Computed values

According to HSE06 ΔSCF on r2SCAN+rVV10 geometries, a surface Hf atom (bonded to 7 O, and to O of the adsorbate; 2.3 Å below the adsorbate-free surface's top heavy atom) beside adsorbed atomic O on hydroxylated m-HfO2(-111) with 2.3 terminal OH, 2.3 bridging OH and 2.3 H2O per nm² (areal coverage of 0.76 per square nanometer) (remark: its lab check passed, but had no case like this; its calibration, in a metal, may not carry over; less sure for a transition metal in a compound) has a binding energy Eb of the hafnium 4f7/2 level with respect to the vacuum level of the surface without adsorbates (calibrated to one measured line) of 21.14 eV.